Simulation summary

We ran r2SCAN+rVV10 on perovskite SrTiO3 with 4 Hf for Ti in 8 formula units (one quasi-random cell, stress-free, space group Cc) (remark: not checked against measurements) and found that its effective coordination number of Ti is 5.6, its greatest distance of any Ti atom from its ideal site is 0.12 Å, its average length of the bonds to hafnium is 2.060 Å, its shortest Hf–ligand distance is 2.030 Å, its effective coordination number of Hf is 6 and its greatest distance of any Hf atom from its ideal site is 0.03 Å.
We ran RPBE//r2SCAN+rVV10 on the reaction H(surface) + 1/2 Br2(g) → Br(surface) + 1/2 H2(g) on mixed H/Br-terminated Si(110), made from the one-H-per-top-Si-atom surface by replacing 2.4 H per nm² with Br (simulation cell with a 1.25 nm² cross-section parallel to the surface) (remark: r2SCAN+rVV10 missed its lab check on metals) and found that its avg. reaction energy, zero to current coverage is -1.03 eV.
We ran r2SCAN molecular dynamics on one impact of a neutral 15 eV Ar atom on a-SiO₂ with 1.4 free OH/nm² (incident along the normal, aimed at a point 0.1 Å from the middle of the widest gap between the top atoms, on a line that passes 0.78 Å from O 3.4 Å below the top and 1.48 Å from Si 3.7 Å below the top, slab at 0 K, at the moment of the greatest force on the projectile) (remark: one trajectory, not a mean; a learned potential made the glass) and found that its instantaneous force on the projectile is 14.4 eV/Å, its distance between the projectile and the nearest O atom is 1.91 Å and its depth of the incident particle beneath the highest host atom (negative when above) is 1.94 Å.
We ran RPBE + transition-state theory with r2SCAN vibrations on Al₂Ti (#65) (stoichiometric composition, lattice parameter a smaller than b) (remark: the same calculation in r2SCAN missed its lab check on diffusion in compounds; a lower path may exist) and found that its local Arrhenius slope −k_B ∂ln D/∂(1/T) at 300 °C for net-transport, non-tracer D of whole formula units along c is 3.79 eV, its common logarithm of the c-axis net-transport diffusivity (not the tracer value) of whole formula units in cm²/s at 100 °C is -50.9, its common logarithm of the c-axis net-transport diffusivity (not the tracer value) of whole formula units in cm²/s at 300 °C is -33.1 and its common logarithm of the c-axis net-transport diffusivity (not the tracer value) of whole formula units in cm²/s at 400 °C is -28.1.
We ran r2SCAN+rVV10 on isolated Ni atom on substrate-free 1H-MoS₂ single layer with two side-by-side through-thickness S divacancies (at the transition state for crossing the sheet) and found that its deformation energy of the sheet is 2.60 eV.
When one impact of a neutral 25 eV F atom on clean W(110) surface (normally incident, aimed 0.87 Å from a top-layer W atom and 0.84 Å from one 2.1 Å deep, substrate temperature 0 K, depths relative to the highest substrate atom, negative above it) is calculated with r2SCAN molecular dynamics (remark: one trajectory, not a mean), the increase in potential energy at t = 21.4 fs is 0.58 eV, the increase in potential energy at t = 26.1 fs is 2.91 eV, the increase in potential energy at t = 34.9 fs is -3.42 eV, the increase in potential energy at t = 39.1 fs is -2.01 eV, the increase in potential energy at t = 43.3 fs is -0.61 eV and the increase in potential energy at t = 52.1 fs is 2.11 eV.
We ran r2SCAN on the Σ99 (557)[1-10] symmetric tilt grain boundary in fcc Al and found that its shortest Al-Al contact is 2.67 Å.
When scission of surface-bound CCHCCHCO into surface-bound CHCCHC and CO on Ru(0001) is calculated with r2SCAN+rVV10//rev-vdW-DF2 (remark: not checked against measurements), the ΔE of reaction with adsorbates at infinite separation is -0.45 eV.
When atomic F adsorbed on hydroxylated β-Ga2O3(010), with 5.8 terminal OH and 5.8 bridging OH per nm² (areal density of adsorbates: 0.73 nm⁻²) is calculated with r2SCAN+rVV10 (remark: a bond of the surface opens), the total Bader charge summed over the adsorbate atoms, net of nuclear charge is -0.78 e, the vacuum level shift ΔE_vac due to adsorption is 0.17 eV and the absolute Hirshfeld spin moment of the adsorbate is 0.00 Bohr magnetons.
When the reaction Pt(acac)2(g) + SiH3CH3(g) → PtSi(s) + 2 CH3C(O)CHCCH2(g) + HCHO(g) + 2 H2(g) + H2O(g) (acac: acetylacetonate) is calculated with CCSD(T) with measured sublimation enthalpies and rev-vdW-DF2's formation energy of the solid, the ΔH_rxn(298 K) is 2.04 eV.
We ran PBEsol on a 2-atom W cluster on monolayer WSe2 (lowest form found, unreacted with the surface) (remark: the same calculation in r2SCAN+rVV10 missed its lab check; rests on an intact structure that is metastable against reacting with the surface) and found that its energy released per atom when isolated adatoms aggregate into the cluster (positive if exothermic) is 1.99 eV, its energy to remove one atom from the cluster as an isolated adatom is 3.99 eV, its excess energy per atom relative to the bulk metal is 5.61 eV and its cohesive energy per atom of the adsorbed cluster, including its bonding to the surface, vs. free atoms (positive = bound) is 3.54 eV.
When one layer of AlTe, isostructural with monolayer GaSe, placed on one polar layer of α-In₂Se₃ (1×1 on 1×1 cells, the polar layer strained to fit, as the polar layer's dipole switches from away from GaSe-type AlTe to toward it) is calculated with HSE06-D3(BJ) on r2SCAN+rVV10 geometries (remark: not checked against measurements), the energy difference per unit area (final minus initial) is 1.79 meV/Å^2 and the change in the vacuum-to-vacuum electrostatic potential difference, Δ(φ_above − φ_below) is 2.584 V.
When a loss peak (mostly the O-H stretch of OH bonded to two Al; the lower in wavenumber of 2 such) in the infrared difference spectrum (after less before, reacting groups only, field normal to the surface, 20 cm-1 line width) of the step O-H* + MoCl5 → O-MoCl4* + HCl on OH-terminated α-Al₂O₃(0001) with 15.3 bridging OH nm⁻² (cell covering 1.4 square nanometres) is calculated with r2SCAN+rVV10 (remark: not checked against measurements; the product may have lower forms), the IR intensity loss per cell (equivalent single line of the same peak height) is 7.2 km/mol.
We ran HSE06 on a N-for-O substitution in LiNbO3-type lithium metatantalate (remark: a further charge may be stable; not checked against measurements) and found that its highest thermodynamically stable charge state is 5 e and its q_min (lowest stable charge state) is -1 e.
When an O atom (bonded to Ru, and to Hf of the surface; one of 2 alike) of intact adsorbed RuO4 on hydroxylated monoclinic HfO2(-111), with 2.3 terminal OH and 2.3 bridging OH per nm² (coverage 0.76 per nm²) is calculated with r2SCAN ΔSCF on r2SCAN+rVV10 geometries (remark: not checked against measurements; less sure, as electrons probably drifted into a level that the hole pulls down), the O 1s core-electron binding energy shift (ΔCEBE) relative to O bound to Ru in an isolated RuO₄ molecule is -3.71 eV and the core-hole screening part of the O 1s CLS relative to O bonded to Ru in an isolated RuO₄ molecule is -2.06 eV.
When planar-constrained hexagonal h-AlN with 8.33% of the cations replaced by La (on a wurtzite-phase (0001) template at +2% epitaxial strain, single quasirandom Al₄₄La₄N₄₈ supercell) is calculated with r2SCAN+rVV10, the V/N_cation is 20.77 Å^3, the c/a lattice parameter ratio is 1.406 and the mean biaxial stress (tension positive) is -15.2 GPa.
We ran HISS on H_i close to the Si(111)–SiO₂ boundary (0.1 Å into the amorphous SiO2 from interface 2, bonded to 2 Si at charge +1, bonded to 1 Si at charge -1, Fermi level at the VBM of Si, against H2 molecules) (remark: one site in one model; not checked against measurements) and found that its E_f (q = +1) is 0.35 eV, its E_f (q = 0) is 1.48 eV and its E_f (q = -1) is 2.66 eV.
When the appearance of O⁺ from gaseous MoO₂FCl under electron impact (co-products: MoOFCl + 2 e⁻) is calculated with PBE0-D3(BJ)//ωB97X-D3(BJ) (remark: not checked against measurements), the thermochemical threshold E_th(0 K) is 19.81 eV.
When a Cr-for-Mo substitution in 2H-molybdenum(IV) selenide is calculated with r2SCAN+rVV10 with HSE06 band edges (remark: a lower state may be missing; unreliable, as a larger cell changes the relaxation energy greatly; this method missed its lab check on levels), the reorganisation energy λ for hole capture by a centre of charge -1 is 0.08 eV.
We ran r2SCAN-D4//ωB97X-D3(BJ) on gaseous Zr(OEt)3 (name: triethoxozirconium) (remark: not checked against measurements) and found that its ionisation energy (vertical) is 5.97 eV, its IP_ad is 5.72 eV, its VEA is 0.11 eV, its electron affinity (adiabatic) is 0.18 eV and its anion vertical detachment energy is 0.19 eV.
When TiI adsorbed on Si-terminated TiSi(210) (axes b < c < a) is calculated with optB88-vdW//rev-vdW-DF2 (remark: the same calculation in rev-vdW-DF2 missed its lab check), the formation energy E_f with respect to solid titanium and gaseous HI and H₂ is -1.55 eV.
When gaseous Ni(iPrCp)2 is calculated with ωB97M-V//PBE0-D3(BJ), the ground-state 2S+1 is 3.
When In in place of one Ru atom 4.2 Å below the Ru/Si-terminated CsCl-type RuSi(110) surface is calculated with rev-vdW-DF2 (remark: this method missed its lab check on pure metals), the energy change on replacing one ruthenium atom with indium drawn from gaseous InH₃ less 3/2 H₂, the removed atom going to solid ruthenium is 2.22 eV.
When O at the coincidence boundary between Mo (001) and TiN (001) (1 solute per 0.79 nm², 8:9 surface unit cell match, twist angle 45°, TiN strain -0.7% and -0.7%) is calculated with r2SCAN (remark: not checked against measurements; an idealized interface, with no sites tried inside the TiN), the ΔE_FS of an interstitial solute, bulk Mo site to Mo fracture surface (negative if bound) is -4.18 eV.
When a missing Si atom adjacent to a F-for-C substitution in 4H-carborundum (#186) (4H polytype, charge +1, spin 1, on the hexagonal site of Si and the quasi-cubic site of C, about Cs symmetry, nucleus: Si with 4 C at 1.83 to 1.91 Å, 1.83 Å from the atom with the most spin, mean of 2 alike, the lower in isotropic coupling's size of 2 such) is calculated with HSE06 (remark: the isotropic part lacks core polarization), the A_iso(²⁹Si) is 12.2 MHz and the A_dip(²⁹Si) (A∥ = A_iso + 2A_dip) is -0.29 MHz.
We ran ωB97M-V/C-PCM//B3LYP-D4 on the reaction producing In(OH)₂(OOH)(H₂O) plus In(OH)₃(H₂O) from In(OH)₂(OIn(OH)₂(H₂O))(H₂O) and H₂O₂ in aqueous medium (solutes in molecular (undissociated) form, 1 M in pure water, implicit solvation only) (remark: checked against only a few measurements) and found that its reaction Gibbs energy Δ_rG at 25 °C is 53.2 kJ/mol.
When the aqueous cleavage of the Sb-O bond of Sb(OH)2-OSb(OH)2 (a cluster model of the native oxide of a III-V compound of Sb) by HF with H3O⁺ (3 additional explicit water molecules, 1 M preassociated etchant, associative pathway) is calculated with r2SCAN-D4/SMD//B3LYP-D4 (remark: this method missed its lab check; rough, as its top isn't a saddle), the effective activation Gibbs energy at 25 °C (maximum rise above the lowest preceding minimum, reactants included) is 23.6 kJ/mol and the lg(k/s⁻¹) per bond from Eyring theory at 25 °C and c(preassociated etchant) = 1 mol/L is 8.7.
We ran HSE06 on r2SCAN geometries on an O atom (bonded to 3 In and 1 Ga at 1.87 to 2.55 Å) in amorphous In-Ga-Zn-O (In:Ga:Zn = 2:2:1) (quenched structure 3, no defects) (remark: such values missed their lab check; a learned potential made the glass) and found that its ¹⁷O quadrupolar coupling constant C_Q is 4.14 MHz.
We ran LAK on r2SCAN geometries on an O atom (bonded to 3 Zn; 3.19 Å from the defect) at an O vacancy holding one H (charge -1; as H on metal; the missing O was bonded to 4 Zn; nearest metals Zn at 1.7 Å, Zn at 2.1 Å, Zn at 2.2 Å, Zn at 2.7 Å and Ga at 3.1 Å) in amorphous Ga-Zn oxide (Ga:Zn = 1:5) (remark: such values missed their lab check; a learned potential made the glass; it may ionize in a larger cell; metals trap two of the electrons, and in HSE06 such forms are almost never as stable as charge +1) and found that its ¹⁷O quadrupolar coupling constant C_Q is 4.16 MHz.
We ran transition-state theory on optB88-vdW//r2SCAN+rVV10 on the reaction Cl* + Ge2H6 → H* + GeH2(GeH3)Cl on (2×1)-reconstructed Si₀.₅Ge₀.₅(100) with each dimer atom capped by one Cl (A = 1.22 nm², P = 10 Pa) (remark: r2SCAN+rVV10 missed its lab check on sticking probabilities; a lower path may exist; a lower, reacted state exists; one random arrangement of the alloy) and found that its log10(net TOF / s⁻¹) at 150 °C, without competing reactions is -11.4, its log10(net TOF / s⁻¹) at 250 °C, without competing reactions is -9.2, its log10(net TOF / s⁻¹) at 350 °C, without competing reactions is -7.6 and its log10(net TOF / s⁻¹) at 450 °C, without competing reactions is -6.5.
We ran HSE06 + Boltzmann transport with a constant mean free path on CsCl-type CaCd (structure optimized with r2SCAN) (remark: not checked against measurements) and found that its transverse orbital magnetoresistance Δρ/ρ at Bλ = 100 T nm (averaged over three axes) is 1.8 %, its transverse orbital magnetoresistance Δρ/ρ at Bλ = 1000 T nm (averaged over three axes) is 31 %, its longitudinal orbital MR ratio [ρ(B) − ρ(0)]/ρ(0) at Bℓ = 100 T nm, three-axis mean is 0.39 % and its longitudinal orbital MR ratio [ρ(B) − ρ(0)]/ρ(0) at Bℓ = 1000 T nm, three-axis mean is 6.1 %.
We ran HSE06 on r2SCAN geometries on an O atom (bonded to 1 In and 2 Zn; 3.01 Å from the defect) at an O vacancy (charge 0; the missing O was bonded to 2 In, 1 Ga and 1 Zn; nearest metals Ga at 1.4 Å, In at 2.0 Å, Zn at 2.5 Å, In at 2.7 Å and Zn at 3.2 Å) in amorphous InGaZnO₄ (remark: such values missed their lab check; a learned potential made the glass; the sign means little, as η is near 1) and found that its ¹⁷O quadrupolar coupling constant C_Q is 4.49 MHz.